First-principles data

crystal & space group & system & theory & remark & result \\
\hline
TiPd3 & Pmmn & -1.5% biaxial strain in the (001) plane & MEAM (force field) & - & E$_{strained}$ − E$_{unstrained}$ 5.481 meV atom⁻¹; half-trace of the in-plane stress tensor (compression negative) -3.979 GPa \\
Cu$_2$Ga$_2$O$_5$Se$_2$Sr$_3$ & I4/mmm, tetragonal & ε_[100] = +1%, uniaxial & PBEsol & - & E$_{strained}$ − E$_{unstrained}$ 0.416 meV atom⁻¹; tension-positive uniaxial stress 0.966 GPa \\
paramontroseite VO2 & Pnma & -1% uniaxial strain along [001] & PET-OMat-S (machine-learned potential) & doubtful: it relaxed to a cell whose proportions differ from the given one's by over 8% & E$_{strained}$ − E$_{unstrained}$ 0.293 meV atom⁻¹; tension-positive uniaxial stress -0.796 GPa \\
Ge$_3$Pt$_4$Si & Pm, monoclinic & biaxially strained by +2% in the (100) plane & MACE-MPA-0 (machine-learned potential) & - & E$_{strained}$ − E$_{unstrained}$ 6.538 meV atom⁻¹; half-trace of the in-plane stress tensor (compression negative) 3.146 GPa \\